DFT results

formula, space group, theory, result
Nb2V3Cr intermetallic, R-3m, r²SCAN, absolute value of eQV_zz/h at the vanadium nucleus 1.96 MHz; highest zero-field quadrupole resonance frequency of the V nuclei 0.417 MHz; principal EFG component Vzz at the Cr site 2.21 ×10²¹ V/m²; EFG asymmetry (Cr) 0.00; absolute value of eQV_zz/h at the chromium nucleus 8.00 MHz; highest zero-field quadrupole resonance frequency of the Cr nuclei 4.00 MHz
hafnium platinum antimonide (Hf2Pt9Sb), P4/mmm, r²SCAN, unscreened Drude plasma frequency ħω_p 2.20 eV; lowest unscreened intraband plasma energy over electric-field directions 1.39 eV; lowest plasmon excitation energy 13.54 eV; total solar absorptance of an opaque surface 45 %; daylight transmittance of a 10 nm film 13 %; width of the hyperbolic frequency range 0.00 eV
calcium lanthanum scandium selenide (Ca2LaScSe4), P2/m, r2SCAN+rVV10, stiffness matrix element C11 118 GPa; stiffness matrix element C12 33.8 GPa; stiffness matrix element C13 47.6 GPa; stiffness matrix element C22 116 GPa; stiffness matrix element C23 47.2 GPa; stiffness matrix element C33 102 GPa
C18H20N4O8, P-1, r2SCAN+rVV10, pressure coefficient of the band gap dE_g/dP -124 meV/GPa; calculated ∂Eg/∂(ln V) 1.64 eV; calculated aV (lowest direct gap) 1.53 eV; K 13.3 GPa
calcium zirconium manganese silicide (CaZrMn4Si4), P4/mmm, r²SCAN, absolute value of eQV_zz/h at the zirconium nucleus 18.2 MHz; highest zero-field quadrupole resonance frequency of the Zr nuclei 5.47 MHz; principal EFG component Vzz at the Mn site 1.86 ×10²¹ V/m²; EFG asymmetry (Mn) 0.30; absolute value of eQV_zz/h at the manganese nucleus 14.8 MHz; highest zero-field quadrupole resonance frequency of the Mn nuclei 4.37 MHz
NbCoRhZn intermetallic, F-43m, r²SCAN, stiffness matrix element C11 254 GPa; stiffness matrix element C12 174 GPa; stiffness matrix element C44 107 GPa
CdSbO2I, P21/m, r²SCAN, energy separation ΔE to the next valence band 0.54 eV
HgSO4·3H2O, Cc, r2SCAN+rVV10, atomic volume 10 Å3/atom
MgHf2Zr3N6, C2/m, r²SCAN, E_f -1.8 eV/atom
chromium titanium oxide (CrTiO4), P21/c, r2SCAN+U, absolute value of eQV_zz/h at the titanium nucleus 19.4 MHz; highest zero-field quadrupole resonance frequency of the Ti nuclei 4.11 MHz
CsCeSeS, P-6m2, HSE06, calculated energy band gap 3.0 eV
bismuth manganese indium sulfide (BiMnIn2S6), P-1, r²SCAN, stiffness matrix element C24 0.7 GPa; stiffness matrix element C25 4.0 GPa; stiffness matrix element C26 -7.7 GPa; stiffness matrix element C34 -3.5 GPa; stiffness matrix element C35 -3.1 GPa; stiffness matrix element C36 4.9 GPa